rev-vdW-DF2 run on Mo2STe3 (space group P-6m2, No. 187), ordered P3m1 structure with 12% unlike-atom pairs finished: volumetric mass density = 7.182 g/cm³, mean nearest-neighbour distance = 2.655 Å, cell length a = 3.440 Å, lattice parameter c = 27.38 Å
HSE06 hybrid DFT run on KNiSbBr2Cl4 (space group C2, No. 5) finished: volumetric mass density = 3.103 g/cm³, mean nearest-neighbour distance = 2.574 Å, cell length a = 6.829 Å, cell length b = 11.53 Å, lattice parameter c = 7.099 Å, β (conventional cell) = 93.52 °
r2SCAN meta-GGA run on La3In3ZrTe8 (space group R-3m, No. 166) finished: volumetric mass density = 5.476 g/cm³, mean nearest-neighbour distance = 3.130 Å, cell length a = 9.040 Å, lattice parameter c = 24.08 Å, mean bond length between the La site and its 6 nearest neighbours = 3.228 Å
r2SCAN meta-GGA run on Ir2GeSi (space group P4/nmm, No. 129) finished: volumetric mass density = 13.86 g/cm³, mean nearest-neighbour distance = 2.445 Å, cell length a = 3.326 Å, lattice parameter c = 10.51 Å, mean bond length between the Ir site and its 10 nearest neighbours = 2.747 Å
r2SCAN meta-GGA run on MgSn3Se3Te (space group Pmm2) finished: volumetric mass density = 5.670 g/cm³, mean nearest-neighbour distance = 2.877 Å, cell length a = 4.205 Å, cell length b = 6.075 Å, lattice parameter c = 8.541 Å, mean bond length between the Sn site and its 6 nearest neighbours = 3.044 Å
DFT (PBEsol) run on Hg2AgSb (space group Amm2, No. 38) finished: volumetric mass density = 9.689 g/cm³, mean nearest-neighbour distance = 2.752 Å, cell length a = 5.228 Å, cell length b = 4.941 Å, lattice parameter c = 8.370 Å, mean radius of the first coordination shell around the mercury site = 3.230 Å
DFT (PBEsol) run on V6NiGe (space group Pm-3, No. 200) finished: volumetric mass density = 7.162 g/cm³, mean nearest-neighbour distance = 2.360 Å, cell length a = 4.662 Å, mean bond length between the Ge site and its 12 nearest neighbours = 2.618 Å
r²SCAN+rVV10 run on Ca2MnCl6 (space group R-3, No. 148) finished: volumetric mass density = 2.499 g/cm³, mean nearest-neighbour distance = 2.591 Å, cell length a = 6.812 Å, lattice parameter c = 17.25 Å, mean bond length between the Cl site and its 3 nearest neighbours = 2.674 Å
DFT (PBEsol) run on Mg2ScMoO6 (space group C2/m, No. 12) finished: volumetric mass density = 4.338 g/cm³, mean nearest-neighbour distance = 1.981 Å, cell length a = 9.206 Å, cell length b = 5.553 Å, lattice parameter c = 5.156 Å, β (conventional cell) = 124.0 °
DFT (PBEsol) run on Cs2AgAuSe2 (space group P-6m2, No. 187) finished: volumetric mass density = 6.501 g/cm³, mean nearest-neighbour distance = 2.965 Å, cell length a = 4.488 Å, lattice parameter c = 10.67 Å, mean bond length between the Se site and its 3 nearest neighbours = 2.591 Å
r2SCAN meta-GGA run on Fe6AlSnC2 (space group P4/mmm, No. 123), ordered P4/mmm structure with 33% unlike-atom pairs finished: volumetric mass density = 7.390 g/cm³, mean nearest-neighbour distance = 2.071 Å
r²SCAN+D3(BJ) run on Pt3PdSe8 (space group R-3m, No. 166) finished: volumetric mass density = 8.196 g/cm³, mean nearest-neighbour distance = 2.506 Å, cell length a = 7.378 Å, lattice parameter c = 17.06 Å, mean bond length between the Se site and its 3 nearest neighbours = 2.508 Å
HSE06 hybrid DFT run on Ba2SrCaP2O (space group Cmcm, No. 63) finished: volumetric mass density = 4.215 g/cm³, mean nearest-neighbour distance = 2.739 Å, cell length a = 16.71 Å, cell length b = 6.742 Å, lattice parameter c = 6.718 Å
DFT (PBEsol) run on Pt2TeSe6 (space group P-31m, No. 162) finished: volumetric mass density = 8.556 g/cm³, mean nearest-neighbour distance = 2.574 Å, cell length a = 6.652 Å, lattice parameter c = 5.022 Å, mean bond length between the Pt site and its 6 nearest neighbours = 2.549 Å
DFT (PBEsol) run on Pd3Co7 (space group C2/m) finished: volumetric mass density = 10.27 g/cm³, mean nearest-neighbour distance = 2.505 Å, cell length a = 13.02 Å, cell length b = 3.619 Å, lattice parameter c = 5.126 Å, β (conventional cell) = 101.4 °
r2SCAN meta-GGA run on Sn3Ga (space group Pm-3m, No. 221) finished: volumetric mass density = 7.000 g/cm³, mean nearest-neighbour distance = 3.293 Å, cell length a = 4.657 Å, mean bond length between the Sn site and its 12 nearest neighbours = 3.293 Å
r²SCAN+rVV10 run on ZrTiWTe6 (space group P-31c, No. 163) finished: volumetric mass density = 7.253 g/cm³, mean nearest-neighbour distance = 2.778 Å, cell length a = 6.511 Å, lattice parameter c = 13.58 Å
DFT (PBEsol) run on TaMnNi2 (space group P4/mmm, No. 123) finished: volumetric mass density = 12.09 g/cm³, mean nearest-neighbour distance = 2.545 Å, cell length a = 3.600 Å, lattice parameter c = 3.745 Å, mean bond length between the Mn site and its 12 nearest neighbours = 2.580 Å
DFT (PBEsol) run on HfCoCu4 (space group F-43m, No. 216) finished: volumetric mass density = 10.82 g/cm³, mean nearest-neighbour distance = 2.500 Å, cell length a = 6.709 Å, mean bond length between the Hf site and its 16 nearest neighbours = 2.813 Å
r2SCAN meta-GGA run on Ta3Nb4Rh6 (space group R-3m) finished: volumetric mass density = 12.15 g/cm³, mean nearest-neighbour distance = 2.621 Å, cell length a = 5.236 Å, lattice parameter c = 26.46 Å, mean bond length between the Rh site and its 12 nearest neighbours = 2.782 Å
DFT (PBEsol) run on Cd5CuO6 (space group P31m, No. 157) finished: volumetric mass density = 6.569 g/cm³, mean nearest-neighbour distance = 2.082 Å, cell length a = 6.139 Å, lattice parameter c = 5.589 Å, mean bond length between the Cu site and its 4 nearest neighbours = 1.953 Å
HSE06 hybrid DFT run on MgCd2HgTe4 (space group P3m1, No. 156), ordered P3m1 structure with 30% unlike-atom pairs finished: volumetric mass density = 5.700 g/cm³, mean nearest-neighbour distance = 2.826 Å, cell length a = 4.623 Å, lattice parameter c = 30.22 Å
r2SCAN meta-GGA run on Co3Sb (space group Pm-3m, No. 221) finished: volumetric mass density = 10.18 g/cm³, mean nearest-neighbour distance = 2.582 Å, cell length a = 3.651 Å, mean bond length between the Co site and its 12 nearest neighbours = 2.582 Å
HSE06 hybrid DFT run on In2S3 (space group Cm, No. 8) finished: volumetric mass density = 3.621 g/cm³, mean nearest-neighbour distance = 2.426 Å, cell length a = 17.00 Å, cell length b = 3.975 Å, lattice parameter c = 9.738 Å, β (conventional cell) = 114.7 ° [measured: In2S3 (β, I41/amd): density = 4.613 g/cm³ (single crystal)]
HSE06 hybrid DFT run on BaCaMg4Bi4 (space group Cmme, No. 67) finished: volumetric mass density = 5.942 g/cm³, mean nearest-neighbour distance = 3.074 Å, cell length a = 6.459 Å, cell length b = 14.91 Å, lattice parameter c = 12.88 Å, mean bond length between the Bi site and its 4 nearest neighbours = 2.951 Å
r2SCAN meta-GGA run on Zr2MoSb (space group P4/mmm, No. 123) finished: volumetric mass density = 8.162 g/cm³, mean nearest-neighbour distance = 2.981 Å, cell length a = 3.635 Å, lattice parameter c = 6.160 Å, mean bond length between the Mo site and its 10 nearest neighbours = 2.990 Å
r2SCAN meta-GGA run on ZrPtSi3 (space group P2/m, No. 10) finished: volumetric mass density = 7.385 g/cm³, mean nearest-neighbour distance = 2.421 Å, cell length a = 4.116 Å, cell length b = 3.845 Å, lattice parameter c = 10.70 Å, β (conventional cell) = 100.2 °
r²SCAN+D3(BJ) run on P3S3O2 (space group I4/mmm) finished: volumetric mass density = 3.236 g/cm³, mean nearest-neighbour distance = 2.089 Å, cell length a = 3.426 Å, lattice parameter c = 38.66 Å, mean radius of the first coordination shell around the phosphorus site = 2.159 Å
r2SCAN meta-GGA run on Ba2ZrSnS6 (space group Pmn21) finished: volumetric mass density = 4.321 g/cm³, mean nearest-neighbour distance = 2.653 Å, cell length a = 7.000 Å, cell length b = 6.327 Å, lattice parameter c = 11.75 Å, mean bond length between the Zr site and its 6 nearest neighbours = 2.578 Å
HSE06 hybrid DFT run on Sc2LiAgS4 (space group Ima2) finished: volumetric mass density = 3.679 g/cm³, mean nearest-neighbour distance = 2.496 Å, cell length a = 8.917 Å, cell length b = 8.901 Å, lattice parameter c = 7.573 Å, mean bond length between the S site and its 5 nearest neighbours = 2.568 Å
r2SCAN meta-GGA run on CdGa2 (space group I4/mmm) finished: volumetric mass density = 7.210 g/cm³, mean nearest-neighbour distance = 2.922 Å, mean bond length between the Cd site and its 12 nearest neighbours = 3.057 Å
DFT (PBEsol) run on GdLa2O4Cl (space group P4/mmm) finished: volumetric mass density = 6.168 g/cm³, mean nearest-neighbour distance = 2.435 Å, cell length a = 3.978 Å, lattice parameter c = 9.093 Å, mean bond length between the Gd site and its 8 nearest neighbours = 2.421 Å